Formula, Symmetry, Functional, Result
tetragonal CsAgCaH₄, "I4mm, no. 107", PBEsol+D3(BJ), hole effective mass m_h* harmonically averaged over directions 0.565 m0
monoclinic Sc₂SnSe₃S, "Cm, no. 8", r2SCAN meta-GGA, hole effective mass m_h* harmonically averaged over directions 0.581 m0; maximum zone-centre vibrational frequency of the computational cell 306.2 cm⁻¹; ΔH_mix relative to Sc₂SnSe₄ (C2/m) and Sc₂SnS₄ (C2/m) -3.118 meV atom⁻¹